DFT results

## Cl-covered GaN(0001), θ = 0.75 per top Ga atom, one impact of a neutral 25 eV Ar atom, incident along the normal, aimed at a point 0.1 Å from the middle of the widest gap between the top atoms, on a line that passes 0.89 Å from Ga 0.1 Å below the top and 0.96 Å from N 0.7 Å below the top, slab at 0 K, at the moment of the greatest force on the projectile
r2SCAN molecular dynamics results
remark: one trajectory, not a mean
force on the projectile: 31.6 eV/Å
distance from the projectile to the nearest Ga atom: 1.63 Å
depth of the projectile (below the host's highest atom, negative above it): -0.94 Å
kinetic energy of the projectile: 7.02 eV

## single layer of MoS$_{2}$, one impact of a neutral 25 eV C atom, incident along the normal, on a line that passes 1.44 Å from S at the top and 1.89 Å from S at the top, slab at 0 K, at the moment of the greatest force on the projectile
r2SCAN molecular dynamics results
remark: one trajectory, not a mean
force on the projectile: 16.6 eV/Å
distance from the projectile to the nearest Mo atom: 1.59 Å
depth of the projectile (below the host's highest atom, negative above it): 1.13 Å
kinetic energy of the projectile: 22.25 eV

## clean W(100), one impact of a neutral 25 eV He atom, incident along the normal, on a line that passes 1.45 Å from W at the top and 1.35 Å from W 1.5 Å below the top, slab at 0 K, at the moment of the greatest force on the projectile
r2SCAN molecular dynamics results
remark: one trajectory, not a mean
force on the projectile: 68.8 eV/Å
distance from the projectile to the nearest W atom: 1.07 Å
depth of the projectile (below the host's highest atom, negative above it): 4.12 Å

## AlN(0001) fully capped at the top Al atoms by NH$_{2}$ (three in four) and NH$_{3}$ (one in four), one impact of a neutral 25 eV Ar atom, incident along the normal, on a line that passes 0.88 Å from H 0.5 Å above the top and 0.77 Å from H 0.3 Å above the top, slab at 0 K, at the moment of the greatest force on the projectile
r2SCAN molecular dynamics results
remark: one trajectory, not a mean
force on the projectile: 22.9 eV/Å
distance from the projectile to the nearest N atom: 1.73 Å
depth of the projectile (below the host's highest atom, negative above it): -1.39 Å